Simulation summary

We ran PBE+U on SiGeO4 (F-43m, cubic) (remark: doubtful) and found that its harmonic mean of the directional hole effective masses is 1.742 m₀.
We ran DFT-PBEsol on VTaTe4 (P2/m, monoclinic) and found that its average distance from the Ta site to its 6 nearest neighbors is 2.764 Å.
We ran HSEsol on K2BaSi4 (Ima2, orthorhombic) (+0.75% equibiaxial strain in (001)) and found that its calculated energy gap is 1.70 eV.
When MnFeNi (P3m1) (+1.8% shear strain between [0001] and [1-100]) is calculated with DFT-PBEsol, the density of electronic states g(E) within roughly 0.2 eV on either side of the Fermi level is 1.283 states/eV per atom, the mean magnitude of the group velocity on the Fermi surface is 2.791 10⁵ m/s, the E_strained − E_unstrained is 1.222 meV per atom and the σ_shear is 2.162 GPa.
We ran DFT-PBE on ZnSnCSe (I2_12_12_1, orthorhombic) (-0.75% uniaxial deformation along [010]) and found that its a is 5.259 Å, its b is 5.286 Å, its lattice constant c is 11.43 Å, its density ρ is 5.751 g/cm³, its ⟨dNN⟩ is 2.233 Å and its min. C–1NN distance is 2.057 Å.
When ZrGeSi4N8 (Pm, monoclinic) is calculated with DFT-PBE, the effective mass of electrons is 0.69 m₀.
When SnGeSi2O8 (Pm, monoclinic) (-1.5% equibiaxial strain in (001)) is calculated with SevenNet-l3i5+D3(BJ) (machine-learned potential), the E_strained − E_unstrained is 4.936 meV per atom and the mean biaxial stress (tension positive) is -5.679 GPa.
We ran DFT-PBEsol on BaSrRuO4 (I4mm, tetragonal) (+1% equibiaxial strain in (001)) and found that its a is 3.930 Å, its lattice constant c is 13.01 Å, its density ρ is 6.448 g/cm³, its ⟨dNN⟩ is 2.159 Å, its min. Ru–1NN distance is 1.966 Å and its d_max from Ru to its first coordination shell is 2.094 Å.
We ran DFT-PBEsol on MgLiSn (F-43m, cubic) and found that its min. optical phonon freq. at Γ (imag. as negative) is 155.7 1/cm.
We ran DFT (LDA) on AlGaO3 (R3c, rhombohedral) (-0.5% uniaxial deformation along [0001]) and found that its mean atomic volume is 8.9 Å³/atom.
When CuSe (P4/nmm, tetragonal) is calculated with PET-MAD-S 1.6 (machine-learned potential) (remark: doubtful: it includes the strain energy of another functional's geometry), the E_form is -0.13 eV/atom. In experiments on CuSe (P63/mmc), the formation enthalpy is -39.5 kJ/mol (298 K).
When MgGa2S2Se2 (C2, monoclinic) (+1.5% equibiaxial strain in (001)) is calculated with DFT-PBEsol, the a is 7.949 Å, the b is 10.56 Å, the lattice constant c is 5.523 Å, the density ρ is 3.857 g/cm³, the ⟨dNN⟩ is 2.358 Å and the min. Ga–1NN distance is 2.299 Å.
When TiO2 (P3221) (-1.6% uniaxial strain along [1-100]) is calculated with DFT-r2SCAN, the E_strained − E_unstrained is 0.881 meV per atom and the σ (uniaxial, tension positive) is -0.768 GPa.
When ZnAl (Cm) is calculated with PET-MAD-S 1.6 (machine-learned potential), the mean atomic volume is 15.3 Å³/atom.
We ran DFT-PBE on an ultrathin sheet of PbSTe and found that its density of electronic states g(E) within roughly 0.2 eV on either side of the Fermi level is 0.950 states/eV per atom.
When Al2S3 (R-3c, rhombohedral) (+1.5% equibiaxial strain in (0001)) is calculated with DFT-PBEsol, the E_strained − E_unstrained is 4.813 meV per atom and the mean biaxial stress (tension positive) is 3.071 GPa.
When Ga2AlPAs2 (I-4m2, tetragonal) (+3% (001) biaxial strain, out-of-plane dimension fixed) is calculated with HSE06@PBE, the calculated Eg^dir is 1.232 eV.
We ran DFT-PBE on NaLiS2 (P3m1) (+0.5% biaxial strain in the (0001) plane) and found that its mean atomic volume is 20.1 Å³/atom.
We ran PET-OMAD-S+D3(BJ) (machine-learned potential) on Mo4S5Se3 (Pm) (-0.8% biaxial strain in the (001) plane) and found that its E_strained − E_unstrained is 1.880 meV per atom and its mean biaxial stress (tension positive) is -2.213 GPa.
When beta-Ga2Se3 (Cc, monoclinic) (-1% equibiaxial strain in (100)) is calculated with HSE06@PBE, the calculated energy gap is 1.80 eV. In experiments on unstrained Ga2Se3 (β, Cc), the band gap is 1.98 eV (300 K, electrical).
When InAl3P2As2 (Pmm2, orthorhombic) (+3% (010) biaxial strain, out-of-plane dimension fixed) is calculated with GFN1-xTB (tight binding), the E_strained − E_unstrained is 18.05 meV per atom and the mean biaxial stress (tension positive) is 4.014 GPa.
When Al2PAs (Pm) (-0.8% uniaxial strain along [010]) is calculated with GFN1-xTB (tight binding), the E_strained − E_unstrained is 0.400 meV per atom and the σ (uniaxial, tension positive) is -0.755 GPa.
When Mg3CdF8 (Cmmm, orthorhombic) (+4.5% uniaxial deformation along [100]) is calculated with DFT-PBEsol (remark: doubtful), the harmonic mean of the directional hole effective masses is 1.590 m₀.
When delta-WN (P-6m2) (+3.6% uniaxial strain along [1-100]) is calculated with DFT (LDA), the density of electronic states g(E) within roughly 0.2 eV on either side of the Fermi level is 0.496 states/eV per atom, the mean magnitude of the group velocity on the Fermi surface is 7.105 10⁵ m/s and the σ (uniaxial, tension positive) is 18.77 GPa.